DFT results

a (001)-oriented YInN2 surface in I4_1/amd (4.7 Å thick film) was studied in rVV10, where its work function equals 4.01 eV.
A neutral Hf vacancy (V_Hf) in a sheet of hafnium disulfide (HfS2) (36 atoms per supercell) was studied in PBE, where its work function equals 6.55 eV.
Within RPBE, the (0001) surface of Ni3Sn in P63/mmc (10.5 Å film) is found to have a work function of 4.54 eV.
a (100)-oriented Li2AgCd surface in F-43m (4.6 Å thick film) was studied in PBE+D3, where its work function equals 3.48 eV.
Within LDA, a 2D sheet of ZrSeTe in P3m1 (1L) is found to have a work function of 5.13 eV.
Within PBE, a (11-20)-oriented ordered In0.5Al0.5Bi surface in R-3m (8.5 Å thick film) is found to have a work function of 4.15 eV.
a (110)-oriented TiWSi4 surface in F222 (8.1 Å thick film) was studied in PBEsol, where its work function equals 4.36 eV.
Within vdW-DF, the (010) surface of RuCoNi in P21/m (5.1 Å film) is found to have a work function of 4.16 eV.
Within PBEsol, a 2D sheet of niobium diselenide (NbSe2) is found to have a work function of 5.58 eV.
Within PBEsol, a (0001)-oriented CrSi2-type tantalum digermanide surface (4.5 Å thick film) is found to have a work function of 4.40 eV.
a (10-10)-oriented hcp zirconium surface (8.3 Å thick film) was studied in r2SCAN, where its work function equals 4.47 eV. As measured, Zr (P63/mmc) has a work function of 4.05 eV (thermionic).
Within vdW-DF-C09, a (10-10)-oriented hexagonal close-packed iridium surface (7.1 Å thick film) is found to have a work function of 5.17 eV. As measured, Ir (Fm-3m) has a work function of 5.27 eV (thermionic).
The (110) surface of L10 NiCu in P4/mmm (14.0 Å film) was studied in r2SCAN, where its work function equals 4.87 eV.
Within PBE, a (100)-oriented IrCo2Pt surface in I-4m2 (5.5 Å thick film) is found to have a work function of 4.73 eV.
Within PBE+D3(BJ), a 2D sheet of α-silver(II) fluoride in Pbca (1L) is found to have a work function of 7.16 eV.
a (111)-oriented YPb3 surface in Pm-3m (8.5 Å thick film) was studied in LDA, where its work function equals 4.03 eV.
Within r2SCAN, a film, in (0001) orientation, of Pb3Sn (approximately 11 Å thick, with In on the outermost Pb sites) (remark: doubtful) is found to have a work function of 4.26 eV.
Within PBEsol, the (001) surface of MnP-type PdGe in Pnma (9.5 Å film) is found to have a work function of 4.60 eV.
Within r2SCAN, a (100)-oriented orthorhombic PdSn surface (12.2 Å thick film) is found to have a work function of 4.45 eV.
Within PBE, the (100) surface plane of niobium diarsenide (NbAs2) in C2/m (8.2 Å thick film) is found to have a work function of 4.60 eV.
Within LDA, a (001)-oriented rock-salt scandium antimonide surface (11.5 Å thick film) is found to have a work function of 4.51 eV.
Within PBEsol, the (101) surface of PtCuAl4 in P4/mmm (6.7 Å film) is found to have a work function of 4.27 eV.
In incorporated on the Si sublattice (In_Si) in a sheet of silicon ditelluride (SiTe2) (with 8.33% indium) was studied in PBE, where its work function equals 4.87 eV.
a (100)-oriented Co2NiSi6 surface in Immm (7.5 Å thick film) was studied in PBE, where its work function equals 5.01 eV.
Within LDA, a (100)-oriented Ni2InSb surface in Pmn2_1 (3.8 Å thick film) is found to have a work function of 4.42 eV.
Within r2SCAN+rVV10, a (11-20)-oriented Hf2Zr2C3N surface in R-3m (4.9 Å thick film) is found to have a work function of 3.48 eV.
The (100) surface plane of cobalt monoboride (CoB) in Pnma (10.2 Å thick film) was studied in vdW-DF-cx, where its work function equals 4.18 eV.
Within PBEsol, a (010)-oriented β-tungsten diphosphide surface (5.6 Å thick film) is found to have a work function of 5.05 eV.
Within PBEsol, Pb incorporated on the Ga sublattice (Pb_Ga) in a sheet of ordered In0.5Ga0.5S (1 out of 9) (remark: doubtful) is found to have a work function of 5.20 eV.
Within PBE, a (010)-oriented Ta3CN2 surface in Amm2 (9.2 Å thick film) is found to have a work function of 4.45 eV.
Within LDA, a (010)-oriented gallium-I surface (7.6 Å thick film) is found to have a work function of 4.50 eV. Measurements on Ga (A11, Cmce) find a work function of 4.16 eV (photoelectric).
a (10-10)-oriented MgScPtSi surface in P6_3mc (3.7 Å thick film) was studied in PBEsol, where its work function equals 3.00 eV.